Formula & Functional & Remark & Result \\
\hline
Cl-loss channel forming Ir(PF₃)⁻ in DEA to gaseous IrCl(PF₃) & r2SCAN-D4//ωB97X-D3(BJ) & not checked against measurements; includes a large, rough spin-orbit shift; a ground state's spin is unsure & thermochemical threshold at 0 K 2.26 eV \\
the reaction Ta(N(CH3)2)3N* → Ta(N(CH3)2)2N* + N(CH3)2* on N-terminated ε-TaN(10-11) & RPBE//rev-vdW-DF2 & this method puts whole depositions too far uphill & reaction energy with each species adsorbed separately -1.08 eV \\